Computed values

formula, symmetry, theory, result
As2AuF12, "P-1, #2", r²SCAN+rVV10, elastic constant (C45) -4.5 GPa; elastic constant (C46) -2.0 GPa; elastic constant (C56) -1.1 GPa
BaBiPd, "P-6m2, #187", r²SCAN+rVV10, elastic constant (C11) 90.9 GPa; elastic constant (C12) 65.0 GPa; elastic constant (C13) 32.1 GPa; elastic constant (C33) 54.3 GPa; elastic constant (C44) 20.9 GPa